Calculated properties

r2SCAN+D3(BJ) gives GeSi2O6 [C222, no. 21] ((001) in-plane biaxial strain of +2.25%) an energy relative to the unstrained cell of 5.583 meV/atom and a mean in-plane stress, positive in tension of 2.776 GPa. GFN1-xTB (tight binding) gives GaIn5N6 [P3m1] (-1.5% biaxial strain in the (11-20) plane) an energy relative to the unstrained cell of 3.196 meV/atom and a mean in-plane stress, positive in tension of -2.073 GPa. PBEsol gives Al3As2Sb [Imm2, no. 44] ((001) in-plane biaxial strain of -1%) an energy relative to the unstrained cell of 1.573 meV/atom and a mean in-plane stress, positive in tension of -0.997 GPa. Stillinger-Weber (force field) predicts that Cd3ZnSSe3 [Pm, no. 6] ((001) in-plane biaxial strain of +2.4%) has an energy relative to the unstrained cell of 10.42 meV/atom and a mean in-plane stress, positive in tension of 2.660 GPa. PET-OMat-S (machine-learned potential) gives Ga3Al3N5As [Cm, no. 8] ((010) in-plane biaxial strain of -1%) an energy relative to the unstrained cell of 2.361 meV/atom and a mean in-plane stress, positive in tension of -2.899 GPa. r2SCAN+D3(BJ) gives zinc-blende ZnS (+1% strain along [110], no Poisson relaxation) an energy relative to the unstrained cell of 0.563 meV/atom and a uniaxial stress, positive in tension of 1.397 GPa. MACE-MPA-0 (machine-learned potential) predicts that In3GaN4 [P63mc] (+2% biaxial strain in the (10-10) plane, other dimensions held) has an energy relative to the unstrained cell of 10.19 meV/atom and a mean in-plane stress, positive in tension of 5.234 GPa. PBEsol gives beta-tridymite SiO2 ((0001) in-plane biaxial strain of -1%) an energy relative to the unstrained cell of 3.273 meV/atom and a mean in-plane stress, positive in tension of -2.857 GPa. LDA gives alpha-NaS [P-62m, no. 189] (+3% [11-20] uniaxial strain) (remark: doubtful: it includes the strain energy of another functional's geometry) an energy relative to the unstrained cell of 5.798 meV/atom. PBEsol gives ScAlN2 [P3m1, no. 156] (-1.2% [11-20] uniaxial strain) an energy relative to the unstrained cell of 0.975 meV/atom and a uniaxial stress, positive in tension of -2.104 GPa. Tersoff (force field) predicts that Ge3Si5 [P3m1, no. 156] ([1-100], [0001] shear strain component = +3.38%) has an energy relative to the unstrained cell of 3.698 meV/atom and a shear stress of 1.666 GPa. PET-OMat-S (machine-learned potential) predicts that frankdicksonite (BaF2) (-0.8% [111] uniaxial strain) has an energy relative to the unstrained cell of 0.264 meV/atom and a uniaxial stress, positive in tension of -0.521 GPa.